At the BEEF-vdW level, the (010) AlIn5 surface in Cmmm (13.2-Å-thick slab) (remark: doubtful) shows a DOS within ~0.2 eV of EF of 0.425 states/eV per atom. According to r²SCAN, Ge on the Al site (site 1 of 3) in Al6Ni3PtRu2 in P4/mmm (16.7% Ge-doped) has an a-axis length of 2.994 Å, a cell parameter along the c axis of 17.33 Å, an average bond length at the dopant site (14 nearest neighbors) of 2.803 Å and a ΔV/V (per-atom volumes) of 1.454 %. According to HSE, a neutral N vacancy defect in Co3NPd in Pm-3m (40-atom supercell) has a DOS within ~0.4 eV of EF of 0.235 states/eV per atom, a spin polarisation near the Fermi level of -37.13 %, a net spin magnetisation per cell of 50.19 μB and a highest spin magnetic moment among all atomic sites of 2.324 μB. According to r2SCAN+SOC, AuBi in Fddd (remark: doubtful: it includes the strain energy of another functional's geometry) has a ΔEf of 0.08 eV/atom. According to HSE, the (010) CdMg2Te3 surface in Cc (20.5-Å-thick slab) has a mean distance to the closest neighbouring atom of 2.780 Å, a film thickness measured between the outermost atomic centers of 18.71 Å and a minimum distance between any two atoms of 2.727 Å. At the HSE12s level, the (100) MgNi2Si2 surface in I4/mmm (7.6-Å-thick slab) shows a DOS within ~0.2 eV of EF of 0.403 states/eV per atom. According to GGA-PBEsol, Fe6CoPt2Ni in P4mm has a DOS within ~0.2 eV of EF of 0.839 states/eV per atom, a spin polarisation near the Fermi level of -44.39 %, a modulus of rigidity (Hill average) of 86.31 GPa, an E_Hill of 228.1 GPa, an elastic constant C11 of 323.1 GPa and an elastic constant C12 of 119.5 GPa. At the optB86b-vdW level, a neutral Te vacancy defect (6-fold site) in As4Te3 in R-3m (49-atom supercell) shows a DOS within ~0.4 eV of EF of 0.364 states/eV per atom. At the r²SCAN level, the (110) AlNbNi2 surface in P4/mmm (13.7-Å-thick slab) shows a surface formation energy of 2.12 J/m^2. According to r²SCAN, a (11-20) film of BaLa3 (about 11 Å thick, with Ca for the outermost Ba) has a DOS within ~0.2 eV of EF of 1.542 states/eV per atom. According to PET-OMat-S (machine-learned potential), CoRuScZr in F-43m has a modulus of rigidity (Hill average) of 61.00 GPa, an E_Hill of 160.4 GPa, an elastic constant C11 of 234.9 GPa, an elastic constant C12 of 98.60 GPa, an elastic constant C44 of 56.63 GPa and a ν_VRH of 0.315. According to HSE, the (11-20) N4Ti2VZr surface in R-3m (7.5-Å-thick slab) has a computed E_gap of 0.00 eV. According to HSE, Ru on the Rh site (next to 8 Ti) in MoRh2Ti3 in P-3m1 (1 out of 12) has a ΔE_sub of 0.13 eV. According to SCAN+rVV10, the (100) Au5Ta surface in C2/m (11.9-Å-thick slab) has a work function Φ of 4.73 eV. According to GGA-PBEsol, Mn2Ni6Pt in C2/m has a volume of 11.3 Å3/atom. According to GGA-PBEsol, vanadium on the Ti site in Ag2CuS4Ti in I-42m (1 out of 4) has a ΔE_sub of 0.77 eV.